Computed values

compound; system; functional; remark; ⁶⁷Zn NQCC (C_Q) [MHz]; ηQ
amorphous InGaZnO4 (a-InGaZnO4); "Zn atom (neighbours O at 1.95, 1.96 and 2.00 Å; H at 1.63 Å; nearest metal Ga at 2.95 Å; 1.63 Å from the defect) at an O vacancy holding two H (charge 0; as two H on metals; the missing O was bonded to 2 Ga and 1 Zn; nearest metals Ga at 1.9 Å, Zn at 2.1 Å, Ga at 2.5 Å, Ga at 3.1 Å and Zn at 3.4 Å)"; HSE06 on r²SCAN geometries; "such values missed their lab check; a learned potential made the glass"; -14.0; 0.61